[PBE+D3(BJ)] WMoSe4 (space group C2/m), sheet, 1 layer: ionization potential = 5.17 eV
[r2SCAN+SOC] rocksalt yttrium bismuthide (space group Fm3̄m, #225), neutral Y vacancy (V_Y), Y-rich environment, 32 atoms per supercell (remark: doubtful: it includes the strain energy of another functional's geometry): defect formation energy = 3.62 eV
[Stillinger-Weber (force field)] Cd4HgTe3Se2 (space group Imm2): bulk modulus = 46 GPa
[r²SCAN] PtPdGeSi (space group P21/m), (010) surface, 3.6 Å film (remark: doubtful: it includes the strain energy of another functional's geometry): surface energy = 1.04 J/m²